[r²SCAN + harmonic transition-state theory] titanium diboride [P6/mmm], chlorine interstitial migration, in the fastest direction, within the (001) plane, under 1 bar each of HCl and H2, as if the solution stayed dilute and no compound formed (remark: not checked against measurements; one hop wasn't confirmed by a DFT saddle, so a barrier may be higher): log10 permeability in atoms/(m·s) at 100 °C = -174.8, log10 permeability in atoms/(m·s) at 400 °C = -89.3, log10 permeability in atoms/(m·s) at 800 °C = -49.7
[r²SCAN + harmonic transition-state theory] CoSi [P213], I migration by the interstitial mechanism, at rest I takes a site of Si and pushes that atom out, under 1 bar each of HI and H2, as if the solution stayed dilute and no compound formed (remark: not checked against measurements; the small cell strains the interstitial, raising its energy; the small cell strains the saddle, raising its energy; one saddle of the network is mostly a move of host atoms, with an assumed prefactor): log10 permeability in atoms/(m·s) at 100 °C = -188.3, log10 permeability in atoms/(m·s) at 400 °C = -97.4, log10 permeability in atoms/(m·s) at 800 °C = -55.2
[r²SCAN+rVV10 + harmonic transition-state theory on rescaled r²SCAN geometries and vibrations] Ni3Al [Pm-3m], Cl migration by the interstitial mechanism, under 1 bar each of HCl and H2, as if the solution stayed dilute and no compound formed (remark: not checked against measurements; run without spin, though r2SCAN would give the crystal moments; the small cell strains the interstitial, raising its energy; the small cell strains the saddle, raising its energy): log10 permeability in atoms/(m·s) at 100 °C = -65.8, log10 permeability in atoms/(m·s) at 400 °C = -28.6, log10 permeability in atoms/(m·s) at 800 °C = -11.3
[r²SCAN + harmonic transition-state theory] rhodium monosilicide [Pnma], carbon interstitial migration, in the fastest direction, along [100], under 1 bar each of CH4 and H2, as if the solution stayed dilute and no compound formed (remark: not checked against measurements): log10 permeability in atoms/(m·s) at 100 °C = -45.0, log10 permeability in atoms/(m·s) at 400 °C = -12.5, log10 permeability in atoms/(m·s) at 800 °C = 2.7
[r²SCAN + harmonic transition-state theory] tantalum disilicide [P6222], oxygen interstitial migration, in the fastest direction, within the (001) plane, under 1 bar of O2, as if the solution stayed dilute and no compound formed (remark: not checked against measurements; reaching this path from the most stable site may cost more): log10 permeability in atoms/(m·s) at 100 °C = 11.8, log10 permeability in atoms/(m·s) at 400 °C = 14.3, log10 permeability in atoms/(m·s) at 800 °C = 15.5
[RPBE + harmonic transition-state theory on rescaled r²SCAN geometries and vibrations] hafnium metal [P63/mmc], fluorine interstitial migration, in the fastest direction, nearly isotropic, under 1 bar each of HF and H2, as if the solution stayed dilute and no compound formed (remark: not checked against measurements): log10 permeability in atoms/(m·s) at 800 °C = 13.9
[r²SCAN + harmonic transition-state theory] cobalt disilicide [Fm-3m], argon interstitial migration, at rest Ar takes a site of Co and pushes that atom out, under 1 bar of Ar, as if the solution stayed dilute and no compound formed (remark: not checked against measurements; the small cell strains the saddle, raising its energy; one saddle of the network is mostly a move of host atoms, with an assumed prefactor; an unconverged hop may be higher; a lower path may have been missed): log10 permeability in atoms/(m·s) at 100 °C = -128.1, log10 permeability in atoms/(m·s) at 400 °C = -63.8, log10 permeability in atoms/(m·s) at 800 °C = -33.9
[PBEsol + harmonic transition-state theory on rescaled r²SCAN geometries and vibrations] niobium subnitride [P-31m], oxygen interstitial migration, in the fastest direction, within the (001) plane, under 1 bar of O2, as if the solution stayed dilute and no compound formed (remark: not checked against measurements; beyond the dilute limit, so only a formal value): log10 permeability in atoms/(m·s) at 100 °C = 27.1, log10 permeability in atoms/(m·s) at 400 °C = 22.9, log10 permeability in atoms/(m·s) at 800 °C = 20.9
[RPBE + harmonic transition-state theory on rescaled r²SCAN geometries and vibrations] niobium diboride [P6/mmm], hydrogen interstitial migration, no tunneling, in the fastest direction, within the (001) plane, under 1 bar of H2, as if the solution stayed dilute and no compound formed (remark: not checked against measurements; the real crystal is probably full of vacancies, unlike this ideal one): log10 permeability in atoms/(m·s) at 100 °C = -19.0, log10 permeability in atoms/(m·s) at 400 °C = -2.1, log10 permeability in atoms/(m·s) at 800 °C = 5.7